Computed values

formula & space group & functional & result \\
\hline
C8 N8 Ni2 W1 & I4/mcm, tetragonal & r2SCAN & electrons per atom (filled shells, N 2p) 3.7; band centre from the valence band top (filled shells, N 2p) -5.20 eV \\
half-Heusler HfPtSn & - & r2SCAN & electrons per atom (filled shells, Hf 5d) 2.9; band centre from the valence band top (filled shells, Hf 5d) -2.51 eV; electrons per atom (filled shells, Pt 5d) 8.8; band centre from the valence band top (filled shells, Pt 5d) -4.13 eV; electrons per atom (filled shells, Sn 5s) 1.3; band centre from the valence band top (filled shells, Sn 5s) -7.87 eV \\
Ir1 Ni1 Si1 & Pnma, orthorhombic & r2SCAN & electrons per atom (filled shells, Ni 3d) 8.9; band centre from the Fermi level (filled shells, Ni 3d) -2.03 eV; electrons per atom (filled shells, Ir 5d) 8.1; band centre from the Fermi level (filled shells, Ir 5d) -3.74 eV; electrons per atom (filled shells, Si 3p) 2.9; band centre from the Fermi level (filled shells, Si 3p) -5.35 eV \\
Ge7 Rh2 Y3 & Cmmm, orthorhombic & r2SCAN & electrons per atom (filled shells, Y 4d) 2.1; band centre from the Fermi level (filled shells, Y 4d) -2.90 eV; electrons per atom (filled shells, Rh 4d) 8.4; band centre from the Fermi level (filled shells, Rh 4d) -3.34 eV; electrons per atom (filled shells, Ge 4s) 1.4; band centre from the Fermi level (filled shells, Ge 4s) -8.78 eV \\